{"compound": "Ba3Fe2InO9", "space_group": "P-3m1", "method": "r²SCAN+U", "mean atomic volume [Å³/atom]": 13.1}
{"compound": "tetragonal Sc12NiIn3 intermetallic", "space_group": "P4/mmm", "method": "r2SCAN meta-GGA", "plasma frequency [eV]": 1.79, "√⟨v_F²⟩ [×10⁵ m/s]": 1.77, "bulk resistivity × electron mean free path [×10⁻¹⁶ Ω m²]": 31.4, "minimum plasma frequency [eV]": 1.70, "ω_p,max [eV]": 1.95, "product of bulk resistivity and mean free path (ρ_0λ) along the optimal axis [×10⁻¹⁶ Ω m²]": 28.6}